First-principles data

Calculations on a Zn atom (bonded to 4 O at 1.95 to 2.07 Å) (the higher in coupling of 2 such) in amorphous oxide of In and Zn in the atomic ratio 1:2 (defect-free, quenched sample 6) with HSE06 on r2SCAN geometries (remark: such values missed their lab check; a learned potential made the glass) yield a ⁶⁷Zn quadrupole coupling constant (C_Q) of 15.9 MHz.
Calculations on an ordered monolayer of the carboxylic acid C13H26O2 (R-COOH → RCOO* + ½ H2, R = dodecyl) on adsorbate-free Pt(111) surface (4.28 molecules per nm², 2 per cell) with optB88-vdW on rev-vdW-DF2 geometries (remark: not checked against measurements; noisy by about 0.05 eV) yield a bare-surface work function Φ$_0$ of 6.00 eV.
With r²SCAN, we obtain for an O atom (bonded to 2 In and 1 Ga; 2.38 Å from the defect) at interstitial H (charge -1; as H on metal; nearest metals Zn at 1.7 Å, In at 1.8 Å, In at 2.8 Å, In at 2.8 Å and Ga at 3.4 Å) in amorphous 3:1:2 indium-gallium-zinc oxide (remark: not checked against measurements; a learned potential made the glass; usually not the lowest form at this charge; without the cell's charged background, about 0.2 eV higher per unit of positive charge; with the core hole its sign may differ) an initial-state contribution to the O 1s binding energy shift from the average over O atoms in the defect-free film of -0.65 eV and an initial-state O 1s core-level binding energy shift relative to the same atom in the defect-free structure of 0.02 eV.
Calculations on dissolved Rh in TaSi2 [P6222] (rich limits set by the pure elements or spontaneous vacancies, ignoring other compounds) with r²SCAN (remark: not checked against measurements) yield an equilibrium activation energy for diffusion by the interstitial mechanism, relative to its most stable site (Ta-rich limit) of 4.16 eV and an equilibrium activation energy for diffusion by the interstitial mechanism, relative to its most stable site (Si-rich limit) of 4.46 eV.
With PBEsol on r2SCAN geometries, we obtain for N on O's site (1.6 Å into the amorphous HfO2 from the electrode's outer plane; nearest its centre are N at 0.0 Å, Al at 1.8 Å and Hf at 2.0 Å) in a stack of amorphous HfO2 between Ti3AlC(001) electrodes (remark: atoms' shifts narrowly missed their lab check; one small model of the interface; the stack's own moments are left out) a defect-induced Al 2p core-level binding-energy shift without final-state effects, for an individual atom 1.8 Å from the defect centre of -0.41 eV, a defect-induced Hf 4f core-level binding-energy shift without final-state effects, for an individual atom 2.0 Å from the defect centre of -0.52 eV, a defect-induced Hf 4f core-level binding-energy shift without final-state effects, for an individual atom 2.1 Å from the defect centre of -0.44 eV, a defect-induced Ti 2p core-level binding-energy shift without final-state effects, for an individual atom 2.4 Å from the defect centre of 0.21 eV, a defect-induced O 1s core-level binding-energy shift without final-state effects, for an individual atom 2.6 Å from the defect centre of -0.06 eV and a defect-induced O 1s core-level binding-energy shift without final-state effects, for an individual atom 2.7 Å from the defect centre of -0.08 eV.
With HISS, we obtain for a nitrogen-on-boron antisite defect in c-boron nitride (net spin 1 μB at charge -1 and 0 μB at charge -2, in a metastable form at charge -2) (remark: this method missed its lab check) a double acceptor level (-/2-) above E$_v$ of 5.92 eV and a double acceptor level (-/2-) below E$_c$ of 0.73 eV.
With B3LYP-D4/C-PCM, we obtain for the aqueous cleavage of the Si-N bond of Si(CH3)(OH)2-NHSiH3 (a cluster model of SiCN) by two HF (3 further explicit waters, etchant at 1 mol/L, its parts already together, associative path) (remark: this method missed its lab check; ωB97M-V's Si-N barriers are far below those from measured etch rates) a Gibbs free energy increase at 25 °C between the two points that define the ωB97M-V barrier of 39.6 kJ/mol.
With r2SCAN on HSE06 geometries, we obtain for F on O's site next to Y on Hf's site in HfSiO4 [I41/amd] (charge +1, spin 1/2, about Cs symmetry, nucleus: O with 1 Si at 1.63 Å and 2 Hf at 2.13 to 2.25 Å, 2.72 Å from the atom with the most spin, mean of 2 alike) (remark: in a test radical the isotropic part was over 25% off the all-electron value) an isotropic part of the ¹⁷O hyperfine tensor of -6.22 MHz and an anisotropic part b of the ¹⁷O hyperfine interaction (A∥ = a$_{iso}$ + 2b) of -8.09 MHz.
With HSE06 on r2SCAN geometries, we obtain for an O atom (bonded to 1 In and 3 Ga; 3.21 Å from the defect) at an O vacancy holding one H (charge -1; as H on metal; the missing O was bonded to 3 In and 1 Ga; nearest metals Ga at 1.7 Å, In at 2.0 Å, In at 2.4 Å, In at 2.7 Å and In at 2.9 Å) in amorphous oxide of In and Ga in the atomic ratio 1:1 (remark: such values missed their lab check; a learned potential made the glass; the structure isn't a minimum in HSE06; it may ionize in a larger cell; metals trap two of the electrons, and in HSE06 such forms are almost never as stable as charge +1) an electric quadrupole coupling constant C_Q of the O-17 nucleus of -2.85 MHz.
With RPBE on r2SCAN geometries, we obtain for Be migration by the vacancy mechanism in Mo [Im-3m] (on Mo's site, paired with a vacancy of Mo) (remark: the same calculation in r2SCAN missed its lab check on differences between solutes) an intrinsic diffusion activation energy (equilibrium vacancies) of 3.95 eV and an extrinsic diffusion activation energy (fixed vacancy concentration) of 1.16 eV.
With ωB97M-V/C-PCM//B3LYP-D4, we obtain for the aqueous cleavage of the Si-N bond of Si(NH2)2-NH in the ring Si(NH2)2NH(SiH2NH)3 (a cluster model of silicon nitride) by OH⁻ (3 further explicit waters, etchant at 1 mol/L, associative path) (remark: this method missed its lab check; ωB97M-V's Si-N barriers are far below those from measured etch rates) an effective activation Gibbs energy at 25 °C (maximum rise above the lowest preceding minimum, reactants included) of 83.6 kJ/mol and a base-10 logarithm of the per-bond Eyring rate in s⁻¹ at 25 °C and an etchant concentration of 1 mol L⁻¹ of -1.9.
With r2SCAN on HSE06 geometries, we obtain for nickel in an interstitial position in corundum (aluminum(III) oxide) (charge +3, spin 1/2, about Ci symmetry, nucleus: Ni with 6 O at 1.85 to 1.98 Å and 2 Al at 2.27 to 2.28 Å, part of the defect and with the most spin) (remark: not checked against measurements) an eQV_zz/h for ⁶¹Ni of -43.1 MHz.